First-principles data

At the DFT (LDA) level, Hf2Nb3CrN6 in P3m1 shows a DOS within ~0.4 eV of E_F of 0.426 states/eV per atom, a near-E_F spin polarization of -2.74 % and a largest local magnetic moment (spin contribution) of 1.859 Bohr magnetons.

At the DFT-HSE06 level, Cs2TaCl4I2 in I4/mmm shows a calculated energy band gap of 0.00 eV.

According to PET-OMAD-S (machine-learned potential), Sc2CuIn3 in P3m1 has a minimum optical phonon frequency ω_min at the Γ point (imaginary modes negative) of 83.53 cm⁻¹.

According to optB88-vdW, RbAlSe2O8 in P-3m1 (at 16 GPa) has a calculated min. direct gap of 3.592 eV.

According to DFT-PBEsol, Sc4ZrN5 in I4/m (on the lattice of Y4ZrN5) has a K_0 of 85 GPa.

At the DFT-PBEsol level, Lu3AlO6 in Cmc21 (+3.6% biaxial strain in the (100) plane, other dimensions held) shows a strain energy per atom of 34.58 meV atom⁻¹ and a mean in-plane stress (negative in compression) of 11.21 GPa.

According to DFT-PBEsol, HfNb6C2N5 in Imm2 (at 4 GPa) has a volume of 10.7 Å^3/atom.

According to DFT (LDA), α-cristobalite GeO2 in P41212 has a harmonic mean of the directional hole effective masses of 2.670 m_e.

At the MACE-MPA-0 (machine-learned potential) level, U2PN2 in I4/mmm shows a volume of 16.1 Å^3/atom.

According to MACE-MPA-0 (machine-learned potential), Te3MoO12 in Pmmm has a minimum optical phonon frequency ω_min at the Γ point (imaginary modes negative) of -213.1 cm⁻¹.

According to SOGGA11, Co2AgNi in P4/mmm has a ΔH_f of 0.28 eV/atom.

According to optB86b-vdW, cubic double perovskite Ba2ZnUO6 has a calculated min. direct gap of 1.834 eV.